Computed values

## amorphous SiO2 with 4.1 OH per nm², reaction O-H* + RuO4 → O-RuO3(OH)* at a full inhibitor layer of 1,2,4-triazole (bound by triazole + OH* → C2H2N3* + H2O; 3.4 per nm²), less one molecule per cell,, 1.45 nm² cell, gas at 10 Pa
transition-state theory on HSE06-D3(BJ)//r2SCAN+rVV10 results
remark: not checked against measurements; its electronic state is in doubt; one patch of a glass that a learned potential made; the product can fall back, so it assumes a further step that takes 1 s; the slab has a lower form; with estimated vibrations
base-10 logarithm of the per-site net rate in s⁻¹ at 150 °C, assuming no competing reactions: -23.2
base-10 logarithm of the per-site net rate in s⁻¹ at 250 °C, assuming no competing reactions: -21.1
base-10 logarithm of the per-site net rate in s⁻¹ at 350 °C, assuming no competing reactions: -19.6

## bare Ru(0001), reaction CoCp(CO)2 → CoCp(CO)2* (between the inhibitors; CoCp(CO)2 = dicarbonyl(cyclopentadienyl)cobalt) at a full inhibitor layer of (dimethylamino)trimethylsilane (bound by SiMe3(NMe2) → SiC5H14N* + ½ H2; 1.9 per nm²), 1.57 nm² cell, gas at 10 Pa
transition-state theory on optB88-vdW//r2SCAN+rVV10 results
remark: not checked against measurements; from a constrained structure, not a true saddle; its electronic state is in doubt; other bonds change too; the inhibitors move aside, over an unknown barrier; the top may be a constrained point on the way into the layer; with estimated vibrations
base-10 logarithm of the per-site net rate in s⁻¹ at 150 °C, assuming no competing reactions: -7.3
base-10 logarithm of the per-site net rate in s⁻¹ at 250 °C, assuming no competing reactions: -6.1
base-10 logarithm of the per-site net rate in s⁻¹ at 350 °C, assuming no competing reactions: -5.3

## amorphous Al2O3 with 7.2 OH per nm², reaction [C5H7O2]* + Mo(NMe2)4 → NMe2* + [C5H7O2]Mo(NMe2)3* (Mo(NMe2)4 = tetrakis(dimethylamido)molybdenum) at a full inhibitor layer of acetylacetone (enol) (bound by Hacac + OH* → C5H7O2* + H2O; 3.6 per nm²), 1.11 nm² cell, gas at 10 Pa
transition-state theory on optB88-vdW//r2SCAN+rVV10 results
remark: not checked against measurements; a higher saddle may lie on the way; from a constrained structure, not a true saddle; in the adsorbed product the ligand only bridges to the surface; one patch of a glass that a learned potential made; the product can fall back, so it assumes a further step that takes 1 s; the slab has a lower form; with estimated vibrations
base-10 logarithm of the per-site net rate in s⁻¹ at 150 °C, assuming no competing reactions: -30.6
base-10 logarithm of the per-site net rate in s⁻¹ at 250 °C, assuming no competing reactions: -28.3
base-10 logarithm of the per-site net rate in s⁻¹ at 350 °C, assuming no competing reactions: -26.7

## amorphous Si3N4 with 4.3×10¹⁴ cm⁻² NH2 and 4.3×10¹⁴ cm⁻² NH, reaction [C5H7O2]* + Hf(NO3)4 → NO3* + [C5H7O2]Hf(NO3)3 at a full inhibitor layer of acetylacetone (enol) (bound by Hacac + NH2* → C5H7O2* + NH3; 3.4 per nm²), 1.16 nm² surface unit cell, gas-phase pressure of 10 Pa
transition-state theory on optB88-vdW//r2SCAN+rVV10 results
remark: not checked against measurements; a higher saddle may lie on the way; from a constrained structure, not a true saddle; its edge-sharing tetrahedra may be unusually reactive; one patch of a glass that a learned potential made; the slab has a lower form; with estimated vibrations
base-10 logarithm of the per-site net rate in s⁻¹ at 150 °C, assuming no competing reactions: -38.4
base-10 logarithm of the per-site net rate in s⁻¹ at 250 °C, assuming no competing reactions: -29.5
base-10 logarithm of the per-site net rate in s⁻¹ at 350 °C, assuming no competing reactions: -25.3

## W (110), bare, reaction Hf(MeCp)2Me2 → HfC13H15* + H* + H* + CH3* (in which further bonds part too; Hf(MeCp)2Me2 = dimethylbis(methylcyclopentadienyl)hafnium), 1.13 nm² surface unit cell, gas-phase pressure of 10 Pa
transition-state theory on r2SCAN+rVV10 results
remark: this method missed its lab check on sticking probabilities; a higher saddle may lie on the way; crowded by its periodic images; other bonds change too; the adsorbed molecule has a nearly broken bond; with estimated vibrations
base-10 logarithm of the per-site net rate in s⁻¹ at 150 °C, assuming no competing reactions: 4.1
base-10 logarithm of the per-site net rate in s⁻¹ at 250 °C, assuming no competing reactions: 4.1
base-10 logarithm of the per-site net rate in s⁻¹ at 350 °C, assuming no competing reactions: 4.0
base-10 logarithm of the per-site net rate in s⁻¹ at 450 °C, assuming no competing reactions: 4.0